First-principles data

When Ir₂CaP₂ (space group P3₂21, no. 154) is calculated with r²SCAN+rVV10, the heat of formation is -1.00 eV atom⁻¹.
We ran PET-OMat, Reuss's bound at 300 K (on a structure that the potential relaxed and DFT didn't) on Pb₂DyNa (space group P4/mmm, no. 123) and found that its Reuss bulk modulus at 300 K from a machine-learning interatomic potential is 35 GPa.
When lanthanum oxyiodide (LaOI) (space group P4/nmm, no. 129) (temperature: 300) is calculated with Boltzmann equation in PET-MAD, on a structure that the potential relaxed and DFT didn't, the average lattice thermal conductivity at 300 K from the Boltzmann transport equation with a machine-learned potential is 3.90 W m⁻¹ K⁻¹, the lattice thermal conductivity (LTC) along the highest-LTC direction, MLFF-based BTE, 300 K is 5.52 W m⁻¹ K⁻¹, the phonon thermal conductivity κph in the direction where it is lowest, from the Boltzmann equation with an ML potential at 300 K is 0.65 W m⁻¹ K⁻¹, the lattice thermal conductivity anisotropy ratio κ_max/κ_min at 300 K (BTE, machine-learned potential) is 8.47, the average lattice thermal conductivity without isotope scattering at 300 K from the Boltzmann transport equation with a machine-learned interatomic potential is 3.90 W m⁻¹ K⁻¹ and the MLIP-BTE average phonon linewidth normalized by frequency at 300 K is 1.9 %.
When RhAsS (space group P213) (temperature: 300) is calculated with Boltzmann equation in PET-MAD, on a structure that the potential relaxed and DFT didn't, the off-diagonal share of the lattice thermal conductivity at 300 K in an MLIP-based BTE calculation is 0.0 %, the Γ_4ph/Γ_total of heat-carrying modes (300 K, BTE, ML potential) is 2 % and the thermal-conductivity-weighted median phonon mean free path at 300 K from the BTE with a machine-learning interatomic potential is 124.0 nm.